Computed values

K5Pb3As3 [Pnma] | r2SCAN+rVV10 | ΔHf: -0.49 eV atom⁻¹
BeSnGeO4 [Cm] | r²SCAN | ΔHf: -1.97 eV atom⁻¹
Sr2Mn3O8 [R-3m] | r²SCAN | ΔHf: -2.40 eV atom⁻¹
LiAlTe2 [P41212] | r²SCAN | ΔHf: -0.81 eV atom⁻¹
TiRhPd2 [P4/mmm] | r²SCAN | ΔHf: -0.63 eV atom⁻¹
Y3Th2P4 [P-3m1] | r2SCAN+rVV10 | ΔHf: -1.56 eV atom⁻¹
quartz-type AlAsO4 | r²SCAN | ΔHf: -2.17 eV atom⁻¹; vs measured: formation enthalpy = -1431.1 kJ/mol, or -2.4721 eV/atom (298.15 K)
Na2ZnSiO4 [I-4] | HSE06 | ΔHf: -2.22 eV atom⁻¹